Within r2SCAN+rVV10, the band of the bend of SiH bonded to three Si (2 modes per cell) at the reacting site after the step NH3(g) → NH2* + H* (at two bonded surface atoms (bare Si and bare Si)) on otherwise H-covered Si(110) (1.3 nm² cell) (remark: the product may have lower forms) is found to have a mean harmonic wavenumber weighted by IR intensity of 626 cm^-1 and an ω_harm (D in place of H) of 477 cm^-1. A gain peak (mostly the antisymmetric Si-O stretch of O bonded to two Si) in the infrared difference spectrum (after less before, reacting groups only, field normal to the surface, 20 cm-1 line width) of the step O-H* + Si(nPr)(OMe)3 → O-Si(nPr)(OMe)2* + MeOH on a-SiO2 with 4.1 surface OH sites per nm² (simulation cell of 1.5 nm²) was studied in r2SCAN+rVV10 (remark: such values missed their lab check in r2SCAN+rVV10; one small patch, and a learned potential made the glass; the product may have lower forms), where its harmonic frequency ω equals 1167 cm^-1.